Computed values

1. PbCd5S3Te3 (#8), neutral S vacancy (VS) (site 2 of 3), 36-atom simulation cell, with respect to the elemental phases: rev-vdW-DF2 (remark: doubtful: it includes the strain energy of another functional's geometry) E_form 2.9 eV
2. VW4Si10 (#69): r2SCAN+SOC (remark: doubtful: it includes the strain energy of another functional's geometry) enthalpy of formation -0.3 eV per atom
3. MgPtIn (100) (#107), 5.2 Å thick film: PBEsol surface energy γ 1.3 J m⁻²
4. HgHI (#1), free-standing 2D crystal, layer count 1: HSE06+D3 (remark: doubtful) reciprocal of the direction-averaged inverse hole effective mass 3.072 m0
5. Li6S2Se (101) (#139), 15.8 Å thick film: PBEsol conduction band minimum below the vacuum level 1.8 eV
6. cuprite cuprous oxide, Pt substitutional on Cu (PtCu), 1 of 16 replaced: r2SCAN a-axis length 4.266 Å, doped-site bond distance d_avg, averaged over the 2 nearest neighbours 2.033 Å, ΔV_atom/V_atom 1.231 %
7. MnAu2Ag6 (#2): PBEsol net spin moment 0.5 μB per atom
8. V4AuCuC2 (11-20) (#187), 4.3 Å thick film: HSE06 workfunction 4.1 eV
9. La2TiIr4Ge3 (P-4m2), neutral Ge vacancy (4-fold site), 30-atom cell: r2SCAN+SOC (remark: doubtful: the average over energy may be far from the value at the Fermi level itself, and can even change the other way) average DOS within approximately ±0.4 eV of the Fermi level 0.566 states/eV per atom
10. CuTiGe (11-20) (#186), 6.1 Å thick film: WC average DOS within approximately ±0.2 eV of the Fermi level 0.795 states/eV per atom
11. NbW4Mo (Amm2), (010) surface, 6.3 Å film: HSE06 calculated Eg 0.0 eV
12. Pt2NiSi4 (11-20) (#166), 5.7 Å thick film: PBEsol average DOS within approximately ±0.2 eV of the Fermi level 0.410 states/eV per atom
13. cadmium sulfide (CdS) (#59), (010)-oriented surface, 12.7 Å thick film: r2SCAN ionization potential (IP) 6.2 eV [lab value: CdS (P63mc): ionisation energy 7.21 eV]
14. FeCoPt2 (#65): r2SCAN average DOS within approximately ±0.4 eV of the Fermi level 0.627 states/eV per atom, spin polarisation of the electronic states near the Fermi level -56.28 %, maximum local spin moment 3.349 μB
15. Rb2ThPbS4 (P2/m): MACE-MPA-0 (machine-learned potential) isotropic shear modulus μ (Hill approximation) 18.48 GPa, Young's modulus (Voigt–Reuss–Hill average) 46.76 GPa, Poisson's ratio (Voigt–Reuss–Hill average) 0.265
16. In3Ga3SSe5 (#8), free-standing 2D crystal, layer count 2: r2SCAN+rVV10 cleavage energy Ecl 0.3 J m⁻²
17. Ti5N (#15): HSE12 average DOS within approximately ±0.4 eV of the Fermi level 0.372 states/eV per atom
18. V3N2 (#167): r2SCAN atomic volume 10 Å^3/atom
19. Cs2HgClBr3 (Immm), (100) surface, 10.9 Å film: HISS+SOC calculated Eg 2.6 eV
20. cubic strontium titanate (#221), Te substitutional on Ti (TeTi), 1 of 7 replaced: DD-PBE0 calculated occupied-unoccupied gap 1.901 eV
21. NaBaCoH6 (#216), Y substitutional on Ba (YBa), 1 of 4 replaced: mTASK (remark: doubtful) net μ_spin per cell 1 μB
22. NaInGe (#216), Hg substitutional on Na (HgNa), 1 of 8 replaced: HSE06 (remark: doubtful: it includes the strain energy of another functional's geometry) energy of substitution 1.3 eV
23. TiSn3S6Te2 (#156), neutral native Te interstitial (Te_i), 36-atom supercell: HSE06+D3(BJ) (remark: doubtful: the cells may differ in a second way, such as a distortion that only some of them made, so their differences needn't come from the stated change) average DOS within approximately ±0.4 eV of the Fermi level 0.280 states/eV per atom
24. TiTa6W5 (#71): optB86b-vdW average DOS within approximately ±0.4 eV of the Fermi level 0.919 states/eV per atom